Crystal & Space group & Case & Method & Remark & Result \\
\hline
BeSnAsP & Cc & Ir on Sn's site & the study of a defect (r2SCAN, against HSE06's band edges) & - & mid-gap defect formation energy in the most favourable chemical-potential limit 2.94 eV \\
FeNbSe3 & P-31c & - & r2SCAN+rVV10 & - & net magnetic moment μ 0.1 μ_B/atom \\
Hg8Cd7WTe8S8 & P1 & - & r2SCAN+rVV10 & - & calculated density 6.74 g/cm^3; E$_{coh}$ 2.43 eV/atom \\
rhombohedral InScSe$_{2}$ & R-3m & - & r2SCAN+rVV10 & - & B$_{0}$ 48 GPa \\
TaBe & Cmcm & (111) surface & PBEsol & - & electron work function 4.8 eV \\
CsAg & R-3m & - & r2SCAN+rVV10 & - & calculated band gap E$_{g}$ 0.0 eV \\
orthorhombic Bi$_{2}$MoO$_{6}$ & Cmce & (111)-oriented surface & band alignment in G0W0 (on r2SCAN's bands) & a learned potential puts a cut that couldn't be used 0.08 J/m² lower; the crystal distorts in a learned potential & G0W0 ionization potential 6.94 eV; G0W0 electron affinity 5.93 eV; CBM energy above the H⁺/H₂ redox level at pH 7 (G₀W₀) -1.91 eV; depth of the G₀W₀ valence band maximum below the water oxidation level at pH 7 1.69 eV; G₀W₀ minimum band-edge margin for overall water splitting at neutral pH on the lowest-energy surface -1.91 eV \\
orthorhombic Co$_{2}$PbZr$_{2}$ & Cmmm & - & r2SCAN & - & modulus of rigidity 53 GPa; Young's modulus 136 GPa \\
YbAu3 & Pmmn & (100) surface & r2SCAN+rVV10 & - & electron work function 4.0 eV \\
Zr3GeO8 & I-42m & - & HSE06 & - & calculated E$_{g}$ (direct) 5.92 eV \\
monoclinic O$_{9}$Ta$_{3}$Y & P2$_{1}$/m & - & r2SCAN & - & modulus of rigidity 93 GPa; Young's modulus 231 GPa \\
CsAu2Bi2 & I4/mmm & - & r2SCAN+rVV10 & - & average volume per atom 31 Å3/atom \\
pyrochlore yttrium hafnate & Fd-3m & neutral O vacancy (VO), O-rich chemical potentials & r2SCAN & - & defect formation energy 4.8 eV \\
monoclinic AsZnZr$_{2}$ & P2$_{1}$/m & (100)-oriented surface & PET-MAD & - & adsorption energy of intact CO from a machine-learned potential, with geometries optimized by the same potential -2.27 eV \\
β-diniobium carbide & - & isolated Cu solute atom & r2SCAN & - & ΔH$_{sol}$(Cu) 2.68 eV; solution energy of Cu at the solubility limit 2.68 eV; lattice volume change per dissolved copper atom -3.7 Å^3; heat of solution at saturation minus that from the element 0.00 eV \\
trigonal AlCNSi & P3m1 & Li interstitial defect (Li$_{i}$) & a hydrogen-like model (on r2SCAN's band mass) & a hydrogen-like estimate & donor ionization energy 0.07 eV; deepest defect transition level, from the nearer of the VBM and CBM 0.07 eV \\
cubic ordered In$_{1.5}$Al$_{0.5}$O$_{3}$ & Ia-3 & - & r2SCAN+rVV10 & - & net magnetic moment μ 0.0 μ_B/atom \\
tetragonal AsGeTe$_{2}$Zr$_{2}$ & P-4m2 & - & r2SCAN+rVV10 & - & crystal elongation from the Wulff construction 1; equilibrium morphology flatness 4.85; area fraction of the dominant facet family in the Wulff shape 68 %; ⟨γ⟩_Wulff 0.47 J/m2; E$_{f}$ of a 5 nm nanoparticle -0.847 eV/atom; sphericity of the Wulff shape 0.63 \\
monoclinic MgNd$_{2}$O$_{6}$Sn & P2$_{1}$/c & - & HSE06 & 4f levels left out & calculated band gap E$_{g}$ 6.0 eV \\
Ag16Cu8IrP7Se32 & P1 & - & r2SCAN & - & modulus of rigidity 13 GPa; Young's modulus 36 GPa \\
monoclinic RhSi$_{2}$Y$_{2}$ & C2/m & (20-1)-oriented surface & r2SCAN+rVV10 & - & electron work function 3.0 eV \\
trigonal CaF$_{6}$Ni$_{2}$ & P-31m & (11-20)-oriented surface & r2SCAN & - & γ$_{surf}$ 0.8 J/m2 \\
monoclinic GeRhTe$_{4}$ & C2/m & - & r2SCAN+rVV10 & - & modulus of rigidity 23 GPa; Young's modulus 61 GPa \\
tetragonal GeO$_{6}$Sn$_{2}$ & P4$_{2}$/mnm & - & r2SCAN & - & net magnetic moment μ 0.0 μ_B/atom \\
orthorhombic BrHoSe & Pmmn & - & HSE06+D3 & 4f moments left out & net magnetic moment μ 0.0 μ_B/atom \\
SrBiS2F & P4/nmm & interstitial H & the study of a defect (r2SCAN+rVV10, against HSE06's band edges) & - & mid-gap defect formation energy in the most favourable chemical-potential limit 0.34 eV \\
Be$_{7}$AgMg$_{8}$Si$_{16}$P$_{32}$ & I$\bar{4}$ & - & r2SCAN & - & B$_{0}$ 87 GPa \\
trigonal AlBiO$_{6}$Te & P-31c & - & r2SCAN & - & energy gain on self-trapping of an excess electron 0.63 eV; depth of the electron polaron state below the conduction band minimum 2.00 eV \\
monoclinic MgO$_{32}$Si$_{16}$ & P2/m & (100)-oriented surface & r2SCAN & - & γ$_{surf}$ 0.5 J/m2 \\
Rb3NaW2O8 & P-3m1 & - & r2SCAN+rVV10 & - & calculated density 5.14 g/cm^3; energy above the lowest-energy combination of other phases 0 meV atom⁻¹; E$_{coh}$ 5.46 eV/atom \\
trigonal Cu$_{3}$NdS$_{3}$ & P-31m & - & HSE06 & 4f levels left out & calculated band gap E$_{g}$ 1.9 eV \\
orthorhombic InSbSe & Pnma & - & G0W0 from r2SCAN (with r2SCAN's spin-orbit coupling added) & - & calculated min. direct gap (G0W0, incl. SOC) 1.52 eV; calculated difference between the direct and fundamental band gaps (G0W0+SOC) 0.16 eV \\